At the GGA-PBEsol level, MgVN2 (R-3m) (spins alternating (11-20) planes) shows a volume of 9 Å³/atom. According to HSE06+D3(BJ), trigonal Pt3Nb2S8 (No. 164) has a calculated band gap of 2.4 eV. At the HSE level, trigonal LiTlTiF6 (No. 149) (-1.5% biaxial strain parallel to (0001)) shows a lattice constant a of 5.196 Å, a lattice constant c of 6.181 Å, a density of 4.288 g/cm³, a mean distance to the nearest neighbour of 1.995 Å, a shortest distance from Tl to its first shell of neighbours of 2.829 Å and a longest distance from Tl to its first shell of neighbours of 2.829 Å. According to rSCAN, Ga5N4P (I-4m2) has a density of states within about 0.2 eV of the Fermi level of 0.035 states/eV per atom.